Calculated properties

| compound | space group | system | method | remark | result |
|---|---|---|---|---|---|
| hydroxylated α-cristobalite SiO2(101) (single silanols, 4.9 OH/nm²) | - | band of the torsion of OH bonded to Si (mixed with the torsion of NH2 bonded to N; 3 modes per cell) at the reacting site after the step O-MoCl4* + N2H4 → O-MoCl3(NHNH2)* + HCl (earlier: MoCl5 binds at O-H and loses Cl as HCl), cell area 1.6 nm² | r2SCAN+rVV10 | not checked against measurements; the product may have lower forms; less sure, as it couples to atoms that were held | per-cell infrared absorption intensity for light polarized normal to the surface 33 km/mol |
| monoclinic HfO2 | P21/c | Nb on Hf's site next to Sr on Hf's site, charge 0, spin 1/2, about C1 symmetry, nucleus: Hf with 7 O at 2.03 to 2.22 Å, 3.08 Å from the atom with the most spin | DD-PBE0 on HSE06 geometries | this charge is never the stable one | Voronoi spin population of the atom -0.004 electrons |
| diamond cubic silicon | - | Pt-As pair (Pt_Si–As_Si), global-minimum configuration found for each charge state | hybrid DFT (HSE06) | the spin is unsure | (0/-1) charge transition level above the VBM at -1.5% hydrostatic volume change 1.018 eV; (0/-1) charge transition level above the VBM at +1.5% hydrostatic volume change 1.019 eV; charge transition level ε(0/-1) relative to the VBM at +2% biaxial strain in the (001) plane, most favorable defect orientation 0.762 eV; thermodynamic transition level (0/-1) relative to the valence band maximum, uniaxial stress along [110] giving +1% strain, energetically preferred orientation 0.976 eV |